Simulation summary

isolated neutral Co–Pd diatomic system, lowest electronic state found, classical scattering by the repulsive part of the potential, Pd striking Co at rest, by laboratory energy
functional: scalar-relativistic r²SCAN
remark: not checked against measurements
nuclear stopping cross section (at 281 eV): 500 eV Å²
nuclear stopping cross section (at 842 eV): 952 eV Å²
nuclear stopping cross section (at 2806 eV): 1780 eV Å²
nuclear stopping cross section (at 8417 eV): 2920 eV Å²

an isolated pair of neutral Se and Sn atoms, lowest electronic state found, classical scattering by the repulsive part of the potential, Sn striking Se at rest, by laboratory energy
functional: scalar-relativistic r²SCAN
remark: not checked against measurements
nuclear stopping cross section (at 250 eV): 572 eV Å²
nuclear stopping cross section (at 751 eV): 1100 eV Å²
nuclear stopping cross section (at 2503 eV): 2060 eV Å²
nuclear stopping cross section (at 7510 eV): 3220 eV Å²

isolated neutral Ar–Rb diatomic system, lowest electronic state found, classical scattering by the repulsive part of the potential, Ar striking Rb at rest, by laboratory energy
functional: scalar-relativistic r²SCAN
remark: not checked against measurements
nuclear stopping cross section (at 147 eV): 289 eV Å²
nuclear stopping cross section (at 440 eV): 485 eV Å²
nuclear stopping cross section (at 1467 eV): 761 eV Å²
nuclear stopping cross section (at 4402 eV): 1090 eV Å²

isolated neutral Mn–Tl diatomic system, lowest electronic state found, classical scattering by the repulsive part of the potential, Tl striking Mn at rest, by laboratory energy
functional: scalar-relativistic r²SCAN
remark: not checked against measurements
nuclear stopping cross section (at 472 eV): 757 eV Å²
nuclear stopping cross section (at 1416 eV): 1400 eV Å²
nuclear stopping cross section (at 4720 eV): 2570 eV Å²
nuclear stopping cross section (at 14161 eV): 4250 eV Å²

isolated neutral V–Ge diatomic system, lowest electronic state found, classical scattering by the repulsive part of the potential, Ge striking V at rest, by laboratory energy
functional: scalar-relativistic r²SCAN
remark: not checked against measurements
nuclear stopping cross section (at 243 eV): 431 eV Å²
nuclear stopping cross section (at 728 eV): 786 eV Å²
nuclear stopping cross section (at 2426 eV): 1320 eV Å²
nuclear stopping cross section (at 7277 eV): 2020 eV Å²

isolated neutral Sn–Cs diatomic system, lowest electronic state found, classical scattering by the repulsive part of the potential, Sn striking Cs at rest, by laboratory energy
functional: scalar-relativistic r²SCAN
remark: not checked against measurements
nuclear stopping cross section (at 189 eV): 578 eV Å²
nuclear stopping cross section (at 568 eV): 1080 eV Å²
nuclear stopping cross section (at 1893 eV): 2010 eV Å²
nuclear stopping cross section (at 5680 eV): 3210 eV Å²

an isolated pair of neutral Si and Sn atoms, lowest electronic state found, classical scattering by the repulsive part of the potential, Sn striking Si at rest, by laboratory energy
functional: scalar-relativistic r²SCAN
remark: not checked against measurements; the basis may hold a barely bound electron too tightly
nuclear stopping cross section (at 15680 eV): 2830 eV Å²

isolated neutral K–Ca diatomic system, lowest electronic state found, classical scattering by the repulsive part of the potential, Ca striking K at rest, by laboratory energy
functional: scalar-relativistic r²SCAN
remark: not checked against measurements
nuclear stopping cross section (at 203 eV): 378 eV Å²
nuclear stopping cross section (at 608 eV): 620 eV Å²
nuclear stopping cross section (at 2025 eV): 961 eV Å²
nuclear stopping cross section (at 6075 eV): 1260 eV Å²

isolated neutral Zn–Rh diatomic system, lowest electronic state found, classical scattering by the repulsive part of the potential, Rh striking Zn at rest, by laboratory energy
functional: scalar-relativistic r²SCAN
remark: not checked against measurements
nuclear stopping cross section (at 257 eV): 507 eV Å²
nuclear stopping cross section (at 772 eV): 959 eV Å²
nuclear stopping cross section (at 2574 eV): 1750 eV Å²
nuclear stopping cross section (at 7722 eV): 2880 eV Å²

isolated neutral Mo–Re diatomic system, lowest electronic state found, classical scattering by the repulsive part of the potential, Re striking Mo at rest, by laboratory energy
functional: scalar-relativistic r²SCAN
remark: not checked against measurements
nuclear stopping cross section (at 294 eV): 617 eV Å²
nuclear stopping cross section (at 882 eV): 1270 eV Å²
nuclear stopping cross section (at 2941 eV): 2540 eV Å²
nuclear stopping cross section (at 8822 eV): 4280 eV Å²

an isolated pair of neutral Sc and Sb atoms, lowest electronic state found, classical scattering by the repulsive part of the potential, Sb striking Sc at rest, by laboratory energy
functional: scalar-relativistic r²SCAN
remark: not checked against measurements
nuclear stopping cross section (at 371 eV): 693 eV Å²
nuclear stopping cross section (at 1113 eV): 1240 eV Å²
nuclear stopping cross section (at 3708 eV): 2110 eV Å²
nuclear stopping cross section (at 11125 eV): 3200 eV Å²

isolated neutral K–Bi diatomic system, lowest electronic state found, classical scattering by the repulsive part of the potential, K striking Bi at rest, by laboratory energy
functional: scalar-relativistic r²SCAN
remark: not checked against measurements
nuclear stopping cross section (at 119 eV): 163 eV Å²
nuclear stopping cross section (at 356 eV): 292 eV Å²
nuclear stopping cross section (at 1187 eV): 511 eV Å²
nuclear stopping cross section (at 3561 eV): 786 eV Å²

isolated neutral Cr–Nb diatomic system, lowest electronic state found, classical scattering by the repulsive part of the potential, Cr striking Nb at rest, by laboratory energy
functional: scalar-relativistic r²SCAN
remark: not checked against measurements
nuclear stopping cross section (at 156 eV): 253 eV Å²
nuclear stopping cross section (at 468 eV): 501 eV Å²
nuclear stopping cross section (at 1560 eV): 958 eV Å²
nuclear stopping cross section (at 4679 eV): 1470 eV Å²

isolated neutral Rb–Nb diatomic system, lowest electronic state found, classical scattering by the repulsive part of the potential, Nb striking Rb at rest, by laboratory energy
functional: scalar-relativistic r²SCAN
remark: not checked against measurements
nuclear stopping cross section (at 209 eV): 520 eV Å²
nuclear stopping cross section (at 626 eV): 967 eV Å²
nuclear stopping cross section (at 2087 eV): 1700 eV Å²
nuclear stopping cross section (at 6261 eV): 2640 eV Å²

isolated neutral S–Rb diatomic system, lowest electronic state found, classical scattering by the repulsive part of the potential, Rb striking S at rest, by laboratory energy
functional: scalar-relativistic r²SCAN
remark: not checked against measurements
nuclear stopping cross section (at 367 eV): 590 eV Å²
nuclear stopping cross section (at 1100 eV): 1040 eV Å²
nuclear stopping cross section (at 3666 eV): 1640 eV Å²
nuclear stopping cross section (at 10998 eV): 2330 eV Å²

isolated neutral Ge–Tl diatomic system, lowest electronic state found, classical scattering by the repulsive part of the potential, Ge striking Tl at rest, by laboratory energy
functional: scalar-relativistic r²SCAN
remark: not checked against measurements
nuclear stopping cross section (at 136 eV): 255 eV Å²
nuclear stopping cross section (at 407 eV): 501 eV Å²
nuclear stopping cross section (at 1355 eV): 951 eV Å²
nuclear stopping cross section (at 4066 eV): 1570 eV Å²

isolated neutral N–Zr diatomic system, lowest electronic state found, classical scattering by the repulsive part of the potential, N striking Zr at rest, by laboratory energy
functional: scalar-relativistic r²SCAN
remark: not checked against measurements
nuclear stopping cross section (at 115 eV): 66.5 eV Å²
nuclear stopping cross section (at 346 eV): 122 eV Å²
nuclear stopping cross section (at 1154 eV): 194 eV Å²
nuclear stopping cross section (at 3461 eV): 257 eV Å²

isolated neutral N–Tc diatomic system, lowest electronic state found, classical scattering by the repulsive part of the potential, N striking Tc at rest, by laboratory energy
functional: scalar-relativistic r²SCAN
remark: not checked against measurements
nuclear stopping cross section (at 114 eV): 59.7 eV Å²
nuclear stopping cross section (at 343 eV): 113 eV Å²
nuclear stopping cross section (at 1143 eV): 186 eV Å²
nuclear stopping cross section (at 3429 eV): 249 eV Å²

isolated neutral Rh–Tl diatomic system, lowest electronic state found, classical scattering by the repulsive part of the potential, Rh striking Tl at rest, by laboratory energy
functional: scalar-relativistic r²SCAN
remark: not checked against measurements
nuclear stopping cross section (at 150 eV): 377 eV Å²
nuclear stopping cross section (at 451 eV): 739 eV Å²
nuclear stopping cross section (at 1504 eV): 1420 eV Å²
nuclear stopping cross section (at 4511 eV): 2400 eV Å²

an isolated pair of neutral C and Os atoms, lowest electronic state found, classical scattering by the repulsive part of the potential, C striking Os at rest, by laboratory energy
functional: scalar-relativistic r²SCAN
remark: not checked against measurements
nuclear stopping cross section (at 106 eV): 30.3 eV Å²
nuclear stopping cross section (at 319 eV): 56.5 eV Å²
nuclear stopping cross section (at 1063 eV): 95.1 eV Å²
nuclear stopping cross section (at 3189 eV): 134 eV Å²

isolated neutral H–Hf diatomic system, lowest electronic state found, classical scattering by the repulsive part of the potential, Hf striking H at rest, by laboratory energy
functional: scalar-relativistic r²SCAN
remark: not checked against measurements
nuclear stopping cross section (at 17807 eV): 233 eV Å²
nuclear stopping cross section (at 53422 eV): 340 eV Å²
nuclear stopping cross section (at 178073 eV): 441 eV Å²
nuclear stopping cross section (at 534220 eV): 490 eV Å²

isolated neutral Rb–Ag diatomic system, lowest electronic state found, classical scattering by the repulsive part of the potential, Ag striking Rb at rest, by laboratory energy
functional: scalar-relativistic r²SCAN
remark: not checked against measurements
nuclear stopping cross section (at 226 eV): 536 eV Å²
nuclear stopping cross section (at 679 eV): 1030 eV Å²
nuclear stopping cross section (at 2262 eV): 1950 eV Å²
nuclear stopping cross section (at 6786 eV): 3050 eV Å²

an isolated pair of neutral Ne and P atoms, lowest electronic state found, classical scattering by the repulsive part of the potential, P striking Ne at rest, by laboratory energy
functional: scalar-relativistic r²SCAN
remark: not checked against measurements
nuclear stopping cross section (at 253 eV): 267 eV Å²
nuclear stopping cross section (at 760 eV): 468 eV Å²
nuclear stopping cross section (at 2535 eV): 662 eV Å²
nuclear stopping cross section (at 7605 eV): 789 eV Å²

an isolated pair of neutral Rb and Ba atoms, lowest electronic state found, classical scattering by the repulsive part of the potential, Rb striking Ba at rest, by laboratory energy
functional: scalar-relativistic r²SCAN
remark: not checked against measurements
nuclear stopping cross section (at 162 eV): 468 eV Å²
nuclear stopping cross section (at 487 eV): 832 eV Å²
nuclear stopping cross section (at 1622 eV): 1450 eV Å²
nuclear stopping cross section (at 4867 eV): 2300 eV Å²